1. rhombohedral FeNi<sub>2</sub>TeO<sub>6</sub> [#146], biaxially strained by -1% in the (0001) plane: PBE (remark: not the ground state) atomic volume 10.9 Å³ per atom
2. monoclinic ordered Ge<sub>0.5</sub>Si<sub>0.5</sub>O<sub>2</sub> [#4]: SevenNet-0 (machine-learned potential) atomic volume 15.5 Å³ per atom
3. monoclinic Y<sub>3</sub>Pd<sub>4</sub>FeSn<sub>5</sub> [#12]: PBE atomic volume 21.1 Å³ per atom
4. tetragonal ordered Hf<sub>0.5</sub>Ti<sub>0.5</sub>N [#123]: PBE atomic volume 10.8 Å³ per atom